{"compound": "polar orthorhombic (Pca21) Hf0.5Zr0.5O2 with Ba on 3.12% of the cation sites and Ta on 6.25% of the cation sites", "system": "stress-free, one quasi-random Zr15Hf14Ta2BaO64 cell, uniform polarization reversal with the polar and spacer layers swapping roles", "method": "DFT (PBEsol)", "remark": "not checked against measurements", "switching barrier [meV per formula unit]": 52.6, "energy of the reversed state relative to the start, with the dopants left in place [meV per formula unit]": 0.4, "spontaneous polarization (half the charge switched along c) [μC/cm²]": 54.2}